First-principles data

Task: estimate the r2SCAN ΔSCF result for an O atom (neighbours Ga at 1.79 Å (which has 4 O), Ga at 1.79 Å (4 O); 2.96 Å from the defect) at an O vacancy holding one H (charge +1; as H on metal; the missing O was bonded to 1 Ga and 2 Zn; nearest metals Zn at 1.9 Å, Zn at 2.1 Å, Ga at 2.1 Å, Zn at 2.8 Å and In at 3.3 Å) in amorphous InGaZnO4 (remark: not checked against measurements; a learned potential made the glass; includes a lasting rearrangement of the glass; without the cell's charged background, about 0.2 eV higher per unit of positive charge).
Answer: EB(O 1s) − ⟨EB(O 1s, defect-free film)⟩ -0.34 eV